First-principles data

PBEsol predicts that orthorhombic magnesium germanium nitride (+1.5% uniaxial strain along [001], other dimensions held) has a ΔE vs. the undeformed cell of 2.124 meV/atom and a uniaxial stress (+ tensile, − compressive) of 4.067 GPa. PBEsol gives HfZr2SnO8 (Amm2, orthorhombic) an average volume per atom of 11.2 Å3/atom.